Computed values

formula  system  functional  remark  ETS − E(gas-phase reactant) [eV]
reaction Ru(dmbd)(CO)3* → Ru(CO)3* + dmbd* on Ru(0001) precovered with 7.5 O per nm²  1.59 nm² cell, dmbd: 2,3-dimethylbutadiene  r2SCAN+rVV10//rev-vdW-DF2  the same calculation in rev-vdW-DF2 missed its lab check on clean surfaces' barriers; a lower path may have been missed; only an estimate, as no saddle converged  -1.08
the reaction Si2H6* → SiH3SiH2* + H* on Mo(110) precovered with 8.0 O per nm²  1.12 nm² cell  RPBE//rev-vdW-DF2  the layer rearranges into a higher form than its reference, and a lower one may exist  -1.02